First-principles data

crystal & symmetry & method & states at the Fermi level per eV per atom of its element (Eu 5d) & states at the Fermi level per eV per atom of its element (Eu 4f) & states at the Fermi level per eV per atom of its element (Mo 4d) & states at the Fermi level per eV per atom of its element (O 2p) \\
\hline
europium molybdenum oxide Eu$_2$Mo$_2$O$_7$ & R$\bar{3}$m & r2SCAN+U & 0.031 & 3.27 & 0.063 & 0.099 \\